| Compound | Space group | System | Theory | Remark | Result |
|---|---|---|---|---|---|
| bare Mo(110) | - | reaction MoCl5 → MoCl5* (between the inhibitors) at a full inhibitor layer of butanal (bound by butanal → C4H7O* + ½ H2; 5.9 per nm²), less one molecule per cell,, 1.54 nm² cell, gas at 10 Pa | transition-state theory on rev-vdW-DF2//r2SCAN+rVV10 | not checked against measurements; each molecule is taken to wait as the bound ion; from a constrained structure, not a true saddle; the adsorbed precursor is ionized, so this holds only at about one per cell; the inhibitors move aside, over an unknown barrier; the top may be a constrained point on the way into the layer; with estimated vibrations | log10 of the first-order rate constant for reaction of the adsorbed species, in s⁻¹, at 400 °C 8.7 |
| wurtzite GaN | P6₃mc, No. 186 | vacancy–In complex (VN–InGa), N↑ − N↓ equivalent to 0 μB at q = +1 and 1 μB at q = 0 | DD-r2SCAN + one-dimensional multiphonon theory with HSE06 coupling | the carrier changes its orbital on the way; from an extrapolated curve; other routes probably dominate; such values missed their lab check badly, and real capture can be far faster | direct multiphonon-emission cross section for conduction-band electron capture at 300 K, q = +1 8.1e-16 cm² |